Formula  System  Method  Remark  Result
clean Mo(110)  MoO2Cl2 adsorbed on a full inhibitor layer of pinacolborane (bound by HBpin → BC6H12O2* + ½ H2; 2.6 per nm²), less one molecule per cell,, 1.54 nm² cell  transition-state theory on rev-vdW-DF2//r2SCAN+rVV10  not checked against measurements; with estimated vibrations  Arrhenius parameter Ea of molecular desorption at 400 °C 5.05 eV; log10 of the rate coefficient for molecular desorption in s⁻¹ at 250 °C -30.5; log10 of the rate coefficient for molecular desorption in s⁻¹ at 400 °C -19.6; log10 of the rate coefficient for molecular desorption in s⁻¹ at 550 °C -12.8
clean Ru(10-10)  tetrakis(dimethylamido)hafnium adsorbed on a full inhibitor layer of aniline (bound by aniline → C6H6N* + ½ H2; 3.3 per nm²), 0.92 nm² cell  transition-state theory on r2SCAN+rVV10  not checked against measurements; crowded by its periodic images; r2SCAN+rVV10's magnetism here may be an artefact; with estimated vibrations  Arrhenius parameter Ea of molecular desorption at 250 °C 0.90 eV; lg(A/s⁻¹) for desorption of the undissociated molecule, T = 250 °C 19.1; log10 of the rate coefficient for molecular desorption in s⁻¹ at 150 °C 8.4; log10 of the rate coefficient for molecular desorption in s⁻¹ at 250 °C 10.4; log10 of the rate coefficient for molecular desorption in s⁻¹ at 350 °C 11.8